With HISS, we obtain for interstitial O near the interface of HfO2/SiO2 on Si0.5Ge0.5(001) strained to Si (0.1 Å into the amorphous SiO2 from interface 1, the upper (001) face of Si0.5Ge0.5 against SiO2, bonded to 2 Si at charge 0, bonded to 2 Si at charge -2) (remark: one site in one model; shallow levels aren't counted; the defect moves or rebonds away from this site) a stable charge state for EF from EV to EC in Si0.5Ge0.5 of 0.00 e.
With B2GP-PLYP-D3(BJ)//ωB97X-D3(BJ), we obtain for the gas-phase dissociation TeMe(OSiMe3) → TeMe + OSiMe3 (remark: not checked against measurements) a BDE(0 K) of 2.83 eV.